Calculated properties

According to transition-state theory with Eckart tunneling on CCSD(T)//ωB97X-D3(BJ), the reaction of TaBr<sub>3</sub>Cl<sub>2</sub> with HCl to form TaBr<sub>2</sub>Cl<sub>3</sub> and HBr in the gas phase (remark: the same calculation in ωB97M-V missed its lab check on rates; its basis overbinds saddles with such heavy atoms, so the barrier is probably too low) has a decadic logarithm of the reaction rate constant in cm³ per molecule per second at 100 °C in the high-pressure limit of -15.7, a decadic logarithm of the reaction rate constant in cm³ per molecule per second at 200 °C in the high-pressure limit of -15.2, a decadic logarithm of the reaction rate constant in cm³ per molecule per second at 300 °C in the high-pressure limit of -14.8 and a decadic logarithm of the reaction rate constant in cm³ per molecule per second at 400 °C in the high-pressure limit of -14.4.
According to transition-state theory with Eckart tunneling on CCSD(T)//ωB97X-D3(BJ), SiH<sub>3</sub>N(CH<sub>3</sub>)<sub>2</sub> + CF<sub>3</sub> → SiH<sub>3</sub>N(CH<sub>2</sub>)(CH<sub>3</sub>) + CHF<sub>3</sub> (abstraction, gas phase) (remark: this method's rates of abstraction were about tenfold off measurements) has a decadic logarithm of the reaction rate constant in cm³ per molecule per second at 100 °C in the high-pressure limit of -16.7, a decadic logarithm of the reaction rate constant in cm³ per molecule per second at 200 °C in the high-pressure limit of -16.2, a decadic logarithm of the reaction rate constant in cm³ per molecule per second at 300 °C in the high-pressure limit of -15.8 and a decadic logarithm of the reaction rate constant in cm³ per molecule per second at 400 °C in the high-pressure limit of -15.5.
According to transition-state theory with Eckart tunneling on PBE0-D3(BJ)//ωB97X-D3(BJ), the gas-phase protolysis Ti(NH2)2Cl2 + NH3 → Ti(NH2)3Cl + HCl (remark: the same calculation in ωB97M-V missed its lab check on rates) has a decadic logarithm of the reaction rate constant in cm³ per molecule per second at 100 °C in the high-pressure limit of -21.4, a decadic logarithm of the reaction rate constant in cm³ per molecule per second at 200 °C in the high-pressure limit of -19.4, a decadic logarithm of the reaction rate constant in cm³ per molecule per second at 300 °C in the high-pressure limit of -18.3 and a decadic logarithm of the reaction rate constant in cm³ per molecule per second at 400 °C in the high-pressure limit of -17.5.
According to transition-state theory with Eckart tunneling on ωB97M-V//ωB97X-D3(BJ), the reaction of W(CH<sub>3</sub>)<sub>5</sub>Cl with HCl to form W(CH<sub>3</sub>)<sub>4</sub>Cl<sub>2</sub> and CH<sub>4</sub> in the gas phase (remark: this method missed its lab check on rates) has a decadic logarithm of the reaction rate constant in cm³ per molecule per second at 100 °C in the high-pressure limit of -20.7, a decadic logarithm of the reaction rate constant in cm³ per molecule per second at 200 °C in the high-pressure limit of -19.4, a decadic logarithm of the reaction rate constant in cm³ per molecule per second at 300 °C in the high-pressure limit of -18.5 and a decadic logarithm of the reaction rate constant in cm³ per molecule per second at 400 °C in the high-pressure limit of -17.8.